## hydrolysis of B(OH)₂–NHSiH₃ (a cluster mimicking SiBN) at the B–N bond promoted by H₃PO₄(aq), 3 further explicit waters, etchant at 1 mol/L, associative path
ωB97M-V/SMD//B3LYP-D4 results
remark: this method missed its lab check
electronic energy of the product complex relative to the separated reactants: -77.8 kJ/mol

## oxidation of the Si-Si bond in the SiGe cluster model SiH₂(OH)-Si(GeH₃)₃ by aqueous H₂O₂, 3 further explicit waters, etchant at 1 mol/L, multistep oxidation
ωB97M-V/SMD//B3LYP-D4 results
remark: this method missed its lab check
electronic energy of the product complex relative to the separated reactants: -552.6 kJ/mol

## reaction of HF with GaCl₂(H₂O)–PH₂ (model compound for GaP) that cleaves the Ga–P linkage in aqueous solution, 3 further explicit waters, etchant at 1 mol/L, a path on which the metal first binds the new group
ωB97M-V/SMD//B3LYP-D4 results
remark: this method missed its lab check; includes the metal's uptake of water; the metal may hold too few waters
electronic energy of the product complex relative to the separated reactants: -65.1 kJ/mol

## titanium–oxygen bond rupture by the combined action of HF and H₃O⁺ in water for the Ti(OH)₃–OSi(OH)₃ cluster representing titanium silicate, 3 further explicit waters, etchant at 1 mol/L, its parts already together, a path on which the metal first binds the new group
ωB97M-V/SMD//B3LYP-D4 results
remark: this method missed its lab check; includes the metal's uptake of water; the metal may hold too few waters; forms with a further bridge, which can be much lower, were left out
electronic energy of the product complex relative to the separated reactants: -118.0 kJ/mol

## aqueous cleavage of the Si-O bond of Si(OSi(OH)3)(OH)2-OSi(OH)3 (a cluster model of SiO2) by HF2⁻, 3 further explicit waters, etchant at 1 mol/L, associative path
ωB97M-V/SMD//B3LYP-D4 results
remark: this method missed its lab check
electronic energy of the product complex relative to the separated reactants: -90.9 kJ/mol

## aqueous cleavage of the Sn-O bond of Sn(OH)3-OGa(OH)2(H2O) (a cluster model of an oxide of In, Ga, Zn or Sn, such as IGZO or ITO) by HCl, 3 further explicit waters, etchant at 1 mol/L, its parts already together, a path on which the metal first binds the new group
ωB97M-V/SMD//B3LYP-D4 results
remark: this method missed its lab check; includes the metal's uptake of water; the metal may hold too few waters; forms with a further bridge, which can be much lower, were left out
electronic energy of the product complex relative to the separated reactants: -146.2 kJ/mol

## aqueous SiH(NH₂)₂-NHSiH₃ + H₃O⁺ reaction (acid hydrolysis of the Si–N bond, cluster model of hydrogen-rich nitride or polysilazane), 3 further explicit waters, etchant at 1 mol/L, associative path
ωB97M-V/SMD//B3LYP-D4 results
remark: this method missed its lab check
electronic energy of the product complex relative to the separated reactants: -189.6 kJ/mol

## the aqueous cleavage of the Si-O bond of Si(OSiH3)(OH)2-OH (a cluster model of SiO2) by HF2⁻, 3 further explicit waters, etchant at 1 mol/L, associative path
ωB97M-V/SMD//B3LYP-D4 results
remark: this method missed its lab check
electronic energy of the product complex relative to the separated reactants: -69.4 kJ/mol

## cleavage of the In-O bond in In(OH)₂(H₂O)-OSi(OH)₃ (a model cluster for In silicate) by aqueous HF, 3 further explicit waters, etchant at 1 mol/L, a path on which the metal first binds the new group
ωB97M-V/SMD//B3LYP-D4 results
remark: this method missed its lab check; includes the metal's uptake of water; the metal may hold too few waters; forms with a further bridge, which can be much lower, were left out
electronic energy of the product complex relative to the separated reactants: -111.4 kJ/mol

## Si–N bond cleavage in the silicon nitride cluster model Si(NHSiH₃)₂(OH)-NHSiH₃ by HF with HCl in aqueous solution, 3 further explicit waters, etchant at 1 mol/L, its parts already together, associative path
ωB97M-V/SMD//B3LYP-D4 results
remark: this method missed its lab check
electronic energy of the product complex relative to the separated reactants: -141.8 kJ/mol

## Si–Si bond rupture in aqueous medium with HF₂⁻ as the etching species (silicon represented by the cluster Si(OH)₃–SiH₂OH), 3 further explicit waters, etchant at 1 mol/L, associative path
ωB97M-V/SMD//B3LYP-D4 results
remark: this method missed its lab check
electronic energy of the product complex relative to the separated reactants: -203.3 kJ/mol

## the aqueous cleavage of the Ga-As bond of GaCl2(H2O)-AsH2 (a cluster model of GaAs) by H3PO4, 3 further explicit waters, etchant at 1 mol/L, a path on which the metal first binds the new group
ωB97M-V/SMD//B3LYP-D4 results
remark: this method missed its lab check; includes the metal's uptake of water; the metal may hold too few waters
electronic energy of the product complex relative to the separated reactants: -60.2 kJ/mol